Crystal & Space group & Method & Result \\
\hline
Mo$_2$NiIr & No. 25 & r²SCAN & magnetisation 0.026 T; spin polarisation at Fermi level -4 % \\
PdAl$_2$ & No. 225 & r²SCAN & mean interband ε2 from 800 to 2500 nm 15 \\
Ag5Al7 & Pm & r²SCAN & colour CIELAB (L*) 90; colour CIELAB (a*) 0.00; colour CIELAB (b*) 0.00; colour CIELAB (C*) 0.00 \\
GaH2Br5 & P1 & r2SCAN+rVV10 & mean Bader charge (Ga) 1.39 e; mean Bader charge (H) 0.23 e; mean Bader charge (Br) -0.37 e \\
Zr5Ru & P4/mmm & r²SCAN & plasma frequency 4.25 eV; rms Fermi velocity 3.98 ×10⁵ m/s; resistivity times mean free path 11.3 ×10⁻¹⁶ Ω m²; lowest plasma frequency 2.63 eV; highest plasma frequency 4.86 eV; resistivity times mean free path along best axis 8.60 ×10⁻¹⁶ Ω m² \\
Sr$_2$MgZn$_3$Ge$_4$ & No. 115 & r²SCAN & states at the Fermi level per eV per atom of its element (Sr 4d) 0.16; states at the Fermi level per eV per atom of its element (Zn 3d) 0.014; states at the Fermi level per eV per atom of its element (Ge 4s) 0.038; states at the Fermi level per eV per atom of its element (Ge 4p) 0.42 \\
CoFeBr$_6$ & No. 12 & r2SCAN+U+rVV10 shifted to the HSE06 gap & refractive index at long wavelengths 2.90; electronic permittivity 8.42; refractive index at 589 nm 2.57; birefringence at long wavelengths 0.529; birefringence at 589 nm 0.506; onset of direct absorption at 1 per μm 0.51 eV \\
Ta$_3$P$_6$TeO$_{24}$ & No. 146 & r²SCAN & gap slope with pressure 22.1 meV/GPa; theoretical gap slope with log volume -1.11 eV; theoretical least direct gap slope with log volume -1.09 eV; hydrostatic bulk modulus 50.4 GPa \\